Computed values

orthorhombic Be-Zr compound BeZr in No. 63 was studied in DFT-r2SCAN, where its mean density of states in a window of roughly ±0.2 eV centred on EF equals 1.262 states/eV per atom, its mean Fermi speed equals 2.761 10⁵ m/s, its intraband plasma frequency ωp (isotropic average) equals 4.615 eV and its ⟨ρλ⟩ (orientational average) equals 7.536 10⁻¹⁶ Ω m².

Within DFT (LDA), PdCoO2 delafossite (shear strain of +1.2% between the [11-20] and [1-100] directions) is found to have a mean density of states in a window of roughly ±0.2 eV centred on EF of 0.255 states/eV per atom and a mean Fermi speed of 3.476 10⁵ m/s.

tetragonal Ti-Ru-Ir-Al compound Ti2Ru3IrAl2 in No. 123 was studied in optB88-vdW, where its mean density of states in a window of roughly ±0.2 eV centred on EF equals 0.303 states/eV per atom.

Within r2SCAN+rVV10, TiZr2Si2 in P4/mbm (on the lattice of TiTa2Si2) is found to have a mean density of states in a window of roughly ±0.2 eV centred on EF of 0.830 states/eV per atom.

fluorite-type CoSi2 in Fm-3m (+2% biaxial strain in the (111) plane) was studied in DFT-PBEsol, where its mean density of states in a window of roughly ±0.2 eV centred on EF equals 0.357 states/eV per atom, its mean Fermi speed equals 7.179 10⁵ m/s, its intraband plasma frequency ωp (isotropic average) equals 6.318 eV, its Drude ħω_p (ab-plane component) equals 6.266 eV, its c-axis Drude plasma frequency equals 6.420 eV and its ⟨ρλ⟩ (orientational average) equals 9.423 10⁻¹⁶ Ω m². Measurements on unstrained CoSi2 (Fm-3m) find a plasma energy of 5.8 eV (optical).

Within DFT-r2SCAN, orthorhombic Pt-Cd-Zn compound Pt2CdZn in No. 47 (in the unit cell of Pt2AgZn) is found to have a mean density of states in a window of roughly ±0.2 eV centred on EF of 0.235 states/eV per atom, a mean Fermi speed of 10.38 10⁵ m/s, an intraband plasma frequency ωp (isotropic average) of 7.281 eV and a ⟨ρλ⟩ (orientational average) of 11.05 10⁻¹⁶ Ω m².

CaPd2Ag4 in I4/mmm was studied in DFT-r2SCAN, where its mean density of states in a window of roughly ±0.2 eV centred on EF equals 0.296 states/eV per atom.

Within DFT-r2SCAN, orthorhombic NbAsS in No. 71 is found to have a mean density of states in a window of roughly ±0.2 eV centred on EF of 0.772 states/eV per atom.

hexagonal hafnium zinc nitride (Hf2ZnN) in No. 194 (at 4.5 gigapascals) was studied in DFT-PBEsol, where its mean density of states in a window of roughly ±0.2 eV centred on EF equals 0.409 states/eV per atom.

Pt3Ge2 in P-3m1 was studied in DFT-r2SCAN (remark: doubtful: the cells may differ in a second way, such as a distortion that only some of them made, so their differences needn't come from the stated change), where its mean density of states in a window of roughly ±0.2 eV centred on EF equals 0.382 states/eV per atom, its intraband plasma frequency ωp (isotropic average) equals 7.386 eV, its Drude ħω_p (ab-plane component) equals 7.955 eV, its c-axis Drude plasma frequency equals 6.088 eV, its ⟨ρλ⟩ (orientational average) equals 9.035 10⁻¹⁶ Ω m² and its bulk resistivity × MFP, basal plane equals 7.837 10⁻¹⁶ Ω m².

MnCo2FeN in P4/mmm was studied in DFT-HSE06, where its mean density of states in a window of roughly ±0.2 eV centred on EF equals 0.063 states/eV per atom, its degree of spin polarisation around EF equals 64.40 % and its maximum local spin moment equals 3.682 μB.

cubic Sc6SiGeC2 in No. 225 was studied in DFT-r2SCAN, where its mean density of states in a window of roughly ±0.2 eV centred on EF equals 0.452 states/eV per atom.